Crystal; Space group; Method; Result
orthorhombic SrCuScS3; #63; an optimally tuned hybrid (PBE-based, with a spin-orbit correction); calculated band gap indirectness (E_dir − Eg) from the optimally tuned hybrid 0.24 eV
AgAlTeSe; I212121; an optimally tuned hybrid (PBE-based, with a spin-orbit correction); calculated band gap indirectness (E_dir − Eg) from the optimally tuned hybrid 0.00 eV
chalcopyrite BeSiP2; -; an optimally tuned hybrid (PBE-based); "calculated band gap indirectness (E_dir − Eg) from the optimally tuned hybrid 0.00 eV; tuned SR EXX fraction 23.6 %; spread of the WF selected for tuning 2.95 Å²"
monoclinic Mg2ZnTe3; #9; an optimally tuned hybrid (PBE-based, with a spin-orbit correction); calculated band gap indirectness (E_dir − Eg) from the optimally tuned hybrid 0.00 eV